KMnP (P4/nmm, No. 129), at p = 2 GPa
functional: DFT (LDA)
remark: not the ground state
magnetic moment: 0.51 μB/atom

La2RuInO6 (I4/m, No. 87)
functional: DFT (r2SCAN)
magnetic moment: 0.10 μB/atom